First-principles data

With optB88-vdW, we obtain for Nb2PtNi (space group P4/mmm) (remark: doubtful) a mean Fermi speed of 4.430 10⁵ m/s. Calculations on MgLi2SiSe4 (space group Pmn21) with HSE06 yield a volume of 24 A^3/atom. With PET-OMAD-S (machine-learned potential), we obtain for In₃Y₂SbTe₆ (space group Cm, no. 8) an E_f of -0.7 eV per atom. With rigid-ion Morse (force field), we obtain for Sn₃GeO₈ (space group P4̄m2, no. 115) (+2% (110) biaxial strain) a total energy per atom referenced to zero strain of 7.801 meV/atom and a mean in-plane normal stress in the tension-positive convention of 4.938 GPa. With WC, we obtain for Mg₂PbS₃ (space group P3̄m1, no. 164) (+2% (0001) biaxial strain) a theoretical smallest direct gap of 1.565 eV. With PET-MAD-S 1.6 (machine-learned potential), we obtain for ZrMoPt4 (space group Pmmm) a volume of 16 A^3/atom. Calculations on AgCuF₆ (space group R3̄, no. 148) (+2.4% (112̄0) biaxial strain) with HSE06 yield a net spin moment of 0.0 Bohr magnetons per atom. Calculations on YHBrI (space group P6₃mc, no. 186) with PET-MAD-S 1.6+D3(BJ) (machine-learned potential) yield a volume of 24 A^3/atom. Calculations on Mg3ZnO4 (space group Pmm2) with Hartree-Fock yield a theoretical smallest direct gap of 13.02 eV. Calculations on GeBi₂Se₄ (space group R3̄m, no. 166) (pressure: 1.5 GPa) with r²SCAN+rVV10 yield an a-axis length of 4.060 Å, a unit-cell parameter c of 38.38 Å, a crystallographic density D_x of 7.333 g/cm³, a mean distance to the closest neighbouring atom of 2.820 Å, a shortest Se–neighbor distance in the first coordination shell of 2.806 Å and a maximum distance from Se to its first-shell neighbors of 3.058 Å. With HSE12s, we obtain for CrPbS2 (space group R-3m) a volume of 22 A^3/atom. Calculations on ScZr₄TiSi₄ (space group P4/m, no. 83) with MS1 yield an electronic DOS in a window of about ±0.2 eV centered on the Fermi energy of 0.905 states/eV per atom. With r²SCAN, we obtain for La3CuN3 (space group P4/mmm) a volume of 18 A^3/atom. Calculations on Ta₃NbW₂Ru₂ (space group Pmm2, no. 25) with HSE06 (remark: doubtful: it includes the strain energy of another functional's geometry) yield an E_f of -0.4 eV per atom. Calculations on Ba₂SrMn₂O₈ (space group R3̄m, no. 166) (+1.5% (0001) biaxial strain) with r²SCAN yield a net spin moment of 0.3 Bohr magnetons per atom. Calculations on Ti₂SeO (space group P6̄2m, no. 189) with vdW-DF-cx yield an electronic DOS in a window of about ±0.4 eV centered on the Fermi energy of 0.312 states/eV per atom. Calculations on Li₄BaP₂ (space group R3̄m, no. 166) (same cell size and shape as Li₄BaAs₂) with HSE06 yield a theoretical bandgap of 1.4 eV. Calculations on SrIrZnGa (space group R3m, no. 160) with PBEsol yield a frequency of the lowest Γ-point optical mode (negative values denote imaginary frequencies) of 70.01 cm⁻¹, a phonon contribution to the basal-plane electrical resistivity at room temperature of 26.23 μΩ·cm, a phonon-limited electrical resistivity ρ_c at room temperature of 162.9 μΩ·cm, a total EPC strength λ of 0.576 and an electron mean free path at room temperature of 4.616 nm. With SevenNet-l3i5 (machine-learned potential), we obtain for MgYPdRh (space group F4̄3m, no. 216) a volume of 19 A^3/atom. Calculations on PbSc2HfO6 (space group R3) with optB88-vdW yield an electron effective mass of 1.12 m_0. With PBEsol+D3(BJ), we obtain for CsLi₂As (space group R3̄m, no. 166) (remark: without LO-TO splitting) an ω_max(Γ) of 474 cm⁻¹. With evGW@r²SCAN, we obtain for Sb₄Se₄BrCl₃ (space group P3m1, no. 156) (-1.2% [11̄00] uniaxial strain) a theoretical smallest direct gap of 1.629 eV. Calculations on MoAs (space group P6̄m2, no. 187) with HSE06 yield an electronic DOS in a window of about ±0.4 eV centered on the Fermi energy of 0.338 states/eV per atom and a highest phonon frequency at q = 0 for the cell used in the calculation of 313.3 cm⁻¹. Calculations on GaBiIn₂S₆ (space group Cm, no. 8) with rVV10 (remark: doubtful: the cell and its end members may not have kept one structure) yield a mixing enthalpy with respect to Cmc21 BiInS₃ and Cmc21 GaInS₃ of 72.06 meV/atom.